| Crystal | Symmetry | Functional | Remark | ΔEf [eV per atom] |
|---|---|---|---|---|
| rhombohedral Ti3MoCo8 | R3m, no. 160 | revPBE | doubtful: it includes the strain energy of another functional's geometry | -0.15 |